1. triclinic CsB3S5 [P1], uniaxial [100] strain of -3%: optB88-vdW electron effective mass 1.14 electron masses
2. Kr [Im-3m], at 1.5 GPa: r2SCAN+D3(BJ) volume 37.7 Å³ per atom
3. double perovskite Sr2FeNbO6 [I4/m]: r²SCAN (remark: not the ground state; doubtful) hole mass (harmonic mean over directions) 0.728 m_e
4. triclinic C4H15B11Br6Si [P-1]: r2SCAN+rVV10 (remark: doubtful) hole mass (harmonic mean over directions) 2.323 m_e
5. tetragonal FeCuGa2 [P4/mmm], uniaxial [001] strain of -2.4%: PBEsol+DMFT largest lasting moment of a d shell in the paramagnet 1.012 μB, largest instantaneous moment of a d shell 1.905 μB, mass enhancement of the quasiparticles 2.541
6. KNaMnH6 [P4/nmm]: AM05 (remark: doubtful) hole mass (harmonic mean over directions) 2.176 m_e
7. tetragonal Fe14CoNi [I4/mmm], under biaxial strain of +1% in the (001) plane: MEAM (force field) volume 11.8 Å³ per atom
8. monoclinic Sr8Te3SeH8 [C2/m]: PET-OMat-S (machine-learned potential) volume 22.3 Å³ per atom
9. triclinic C34H54Se2 [P-1]: vdW-DF3-opt1 (remark: doubtful: it includes the strain energy of another functional's geometry) formation energy -0.13 eV per atom
10. Mg3WAu12 [P4/mmm]: EAM (force field) lowest optical phonon at the zone centre (negative if imaginary) 28.43 cm⁻¹
11. cubic CaSiO3 perovskite [Pm-3m]: GGA-PBEsol formation energy -2.96 eV per atom; vs experimental value: CaSiO3 (wollastonite, P-1): formation enthalpy -1567.3 kJ/mol (298 K)
12. monoclinic Rb3LiAg2Bi2 [Pm]: PET-OMat-S (machine-learned potential) lowest optical phonon at the zone centre (negative if imaginary) 34.76 cm⁻¹
13. hexagonal TiNiGe [P-62m], +1.6% biaxial strain in (10-10), no Poisson relaxation: r²SCAN density of states within about 0.2 eV of the Fermi level 0.623 states/eV per atom, energy relative to the unstrained cell 7.883 meV/atom, mean in-plane stress, positive in tension 5.792 GPa
14. NaLi2Ba3SbBi2 [Imm2]: LDA (remark: doubtful: it includes the strain energy of another functional's geometry) energy relative to the Amm2 order -0.061 meV/atom
15. cubic TiOsFeAl [F-43m]: SCAN+rVV10 formation energy -0.61 eV per atom
16. orthorhombic MoSnSe4 [Imm2], in the ZrSnSe4 lattice: r2SCAN+rVV10 magnetic moment 0.33 μB per atom
17. trigonal TaSiAs [P3112]: SCAN (remark: doubtful: the average over energy may be far from the value at the Fermi level itself, and can even change the other way) density of states within about 0.2 eV of the Fermi level 0.430 states/eV per atom
18. BaSrPt [P4/nmm]: SOGGA formation energy -0.44 eV per atom
19. triclinic Au8In2Bi [P-1], under biaxial strain of +1.6% in the (100) plane: MACE-MPA-0 (machine-learned potential) (remark: doubtful) volume 20.9 Å³ per atom
20. monoclinic Ti2NbVO8 [P2/m], under biaxial strain of +0.5% in the (001) plane: MACE-MPA-0 (machine-learned potential) volume 11.3 Å³ per atom
21. monoclinic CeAs5 [P21/m]: GGA-PBEsol shortest distance from Ce to its first shell of neighbours 2.898 Å, longest distance from Ce to its first shell of neighbours 3.240 Å
22. triclinic C10H7F2N3O [P-1], pressure: 0.5 GPa: r2SCAN+rVV10 (remark: doubtful) hole mass (harmonic mean over directions) 2.035 m_e
23. rhombohedral Co4Ag3In3Sn2 [R3m]: PET-OMat-S (machine-learned potential) (remark: not the ground state) volume 19.2 Å³ per atom
24. tetragonal ZrFeSi [P4/nmm], in the LuFeSi lattice: r²SCAN mean distance to the nearest neighbour 2.487 Å, mean distance from the Zr site to its 10 nearest neighbours 2.864 Å